First-principles data

Calculations on Ag1 Ge1 Rh2 in Fm-3m, No. 225 with HSE yield a ΔEf of -0.28 eV per atom.
With HSE, we obtain for Co1 Fe3 Ni7 Pt1 in Pmmm, No. 47 (-1% isotropic strain within the (001) plane) an average volume per atom of 11.6 Å³ per atom.